Simulation summary

Formula & Space group & Case & Functional & Remark & Result \\
\hline
tetragonal HfPd$_{2}$Cu & P4/mmm, No. 123 & - & PET-MAD-S 1.6 (machine-learned potential) & - & lowest zone-center optical phonon frequency (negative if imaginary) 108.0 cm-1 \\
orthorhombic Sr$_{2}$AuGa & Amm2, No. 38 & - & HSE06 & - & N(E) within ~0.2 eV of E$_{F}$ 0.673 states/eV per atom; average Fermi velocity 4.812 10⁵ m/s; polycrystalline shear modulus in the Voigt-Reuss-Hill approximation 10.93 GPa; Young's modulus E in the Hill approximation 29.39 GPa; polycrystalline Poisson's ratio ν (Hill average) 0.344; longitudinal sound speed in the polycrystalline material 2.803 km/s \\
monoclinic In$_{2}$ScB$_{2}$N$_{5}$ & Cm, No. 8 & - & PBEsol & doubtful & hole effective mass (harmonic mean over directions) 1.262 m_0 \\
tetragonal Ti$_{2}$IrSi$_{2}$ & P4/mbm, No. 127 & - & SevenNet-0 (machine-learned potential) & - & lowest zone-center optical phonon frequency (negative if imaginary) 43.26 cm-1 \\
orthorhombic Ta$_{6}$CrMo$_{5}$ & Immm, No. 71 & - & vdW-DF3-opt1 & - & calculated E$_{g}$ 0.0 eV \\
hexagonal TiPdGe & P$\bar{6}$2m, No. 189 & +1.6% [0001] uniaxial strain & PBEsol & - & N(E) within ~0.2 eV of E$_{F}$ 0.570 states/eV per atom; E(ε) − E(0) 1.565 meV atom⁻¹; axial stress under uniaxial loading (tensile positive) 1.832 GPa \\
orthorhombic Co$_{3}$Pt$_{5}$ & Pmm2, No. 25 & - & PBEsol & - & formation energy per atom 0.0 eV/atom \\
MgLaPd2 & R-3m & - & PET-MAD-S 1.6 (machine-learned potential) & - & formation energy per atom -0.8 eV/atom \\